Computed values

Crystal, Case, Method, Remark, Result
V_N + H near the Si3N4/Si(001) interface, "in the amorphous Si3N4, 0.3 Å away from interface 1", DFT-HSE06, one site in one model; a metastable level; the defect moves or rebonds away from this site; includes a wider rearrangement of the stack; its depth differs with its charge; this method missed its lab check, Fermi energy relative to the Si VBM at which charge states +1 and 0 are equally stable 0.68 eV
silicon vacancy (V_Si) in the vicinity of the Si(111)-SiO2 interface, "Si side of interface 1, 8.0 Å in, site bound to 4 Si", TASK, one site in one model; one charge is only metastable; the same calculation in HSE06 missed its lab check, Fermi energy relative to the Si VBM at which charge states +2 and +1 are equally stable -0.47 eV; Fermi energy relative to the Si VBM at which charge states +1 and 0 are equally stable -0.24 eV
an O vacancy with added F near the interface of HfO2/SiO2 on Si(001), "0.1 Å into the amorphous SiO2 from interface 1, the upper (001) face of Si against SiO2", HISS, one site in one model; the same calculation in HSE06 missed its lab check, Fermi energy relative to the Si VBM at which charge states +1 and -1 are equally stable 1.18 eV